Formula; Space group; System; Functional; Result
KGa5SnP6; P3m1; -; HSE06 hybrid DFT; cell volume per atom 22 Å³/atom
MgAu2O4; I41; -; r2SCAN meta-GGA; "density 9.61 g/cm3; energy relative to the most stable decomposition products -19 meV per atom; cohesive energy Ec 3.82 eV per atom"
Be2PN3; Cmc21; (1 0 0) surface; r2SCAN+rVV10; ionization potential 6.5 eV
TaNb2O6; P42/mnm; -; r2SCAN meta-GGA; "shear elastic modulus 106 GPa; Young's modulus (Y) 277 GPa"
Al2Ti2SiO9; C2/c; temperature: 300; HSE06 hybrid DFT; c-axis lattice thermal conductivity at 300 K from the Boltzmann transport equation with HSE06 3.54 W m-1 K-1
KLi2Ba4Fe2H15; P-3m1; -; r2SCAN meta-GGA; "density 4.08 g/cm3; energy relative to the most stable decomposition products 51 meV per atom; cohesive energy Ec 2.82 eV per atom"
Ge4Si5O18; C2/c; (103) surface; r2SCAN meta-GGA; surface energy 1.0 J/m²
V2O5; Pmmn; -; G0W0@r2SCAN, with spin-orbit coupling where it matters, at 300 K; n-type DOS effective mass md* at the G₀W₀ level 5.78 m_0